r2SCAN with HSE06 band edges gives YGe on GaN(0001) (remark: this method failed its lab check) an n-SBH of 0.99 eV and a p-SBH of 2.16 eV. HSE06 + SOC gives the GaSb/AlAs0.0625Sb0.9375 interface on a (001) GaSb substrate a conduction band lineup (AlAs0.0625Sb0.9375 measured from GaSb) of 0.419 eV, a valence band lineup (GaSb measured from AlAs0.0625Sb0.9375) of 0.493 eV, a calculated band gap of GaSb of 0.589 eV and a calculated band gap of AlAs0.0625Sb0.9375 of 1.502 eV. r2SCAN+rVV10 gives a Tl(0001)/cuprite-structured Cu2O(111) stack (remark: this method failed its lab check) an interface separation energy of 1.15 J m⁻², a work of adhesion W_ad (at most 2γ_metal) of 0.94 J m⁻² and a θ_c of 0 degrees. r2SCAN with hybrid band edges predicts that amorphous Zn0.8Ta0.2O1.3/InSb (remark: a learned potential made the glass; this method failed its lab check) has a CBO (Zn0.8Ta0.2O1.3 relative to InSb) of 1.442 eV and a VBO (barrier for holes) of 2.807 eV. r2SCAN gives Be4B in contact with 3C-SiC(110) an energy per unit interface area of 2.36 J m⁻². r2SCAN+rVV10 gives the orthorhombic AlGaN2(010)/cubic TiN(100) interface (remark: this method missed its lab check) a high-frequency relative permittivity ε_∞ of the film normal to the interface of 4.76. a dielectric-dependent hybrid + SOC gives the KTaO3/SrZrO3 interface on a (001) PrScO3 substrate (remark: this method failed a lab check: barrier for electrons) a conduction band lineup (SrZrO3 measured from KTaO3) of 1.795 eV. r2SCAN+rVV10 gives tetragonal InGaSb2(112) [zincblende (110)] on top of chalcopyrite AgGaTe2(110), fit 2 (remark: not checked against measurements) a valence band lineup (InGaSb2 measured from AgGaTe2) of 0.46 eV and a conduction band lineup (InGaSb2 measured from AgGaTe2) of -0.30 eV.